Simulation summary

Compound & Space group & Case & Theory & Remark & Result \\
\hline
CaF2 & Fm-3m & As on F's site & HSE06 & - & nearest-neighbour As–F distance, charge state +2 1.89 angstrom; displacement of As from the lattice site in charge state +2 1.72 angstrom; nearest-neighbour As–F distance, charge state +1 2.09 angstrom; displacement of As from the lattice site in charge state +1 1.57 angstrom; nearest-neighbour As–F distance, charge state 0 2.15 angstrom; displacement of As from the lattice site in charge state 0 1.67 angstrom \\
rhombohedral aluminium fluoride & - & arsenic interstitial defect (As$_{\mathrm{i}}$) & DD-RSH-CAM & this charge state isn't settled & nearest-neighbour As–F distance, charge state +3 1.87 angstrom; nearest-neighbour As–F distance, charge state +2 2.11 angstrom; nearest-neighbour As–F distance, charge state +1 2.17 angstrom; nearest-neighbour As–F distance, charge state 0 1.73 angstrom; nearest-neighbour As–F distance, charge state -1 1.84 angstrom \\
rutile MgF2 & P42/mnm & As on F's site & DD-RSH-CAM & this charge state isn't settled & nearest-neighbour As–F distance, charge state +4 1.72 angstrom; displacement of As from the lattice site in charge state +4 1.44 angstrom; nearest-neighbour As–F distance, charge state +3 1.74 angstrom; displacement of As from the lattice site in charge state +3 1.45 angstrom; nearest-neighbour As–F distance, charge state +2 1.81 angstrom; displacement of As from the lattice site in charge state +2 1.13 angstrom \\